* SrVF6 [R-3m], +2% biaxial strain in the (11-20) plane: hybrid DFT (HSE06) average volume per atom 13.1 Å3/atom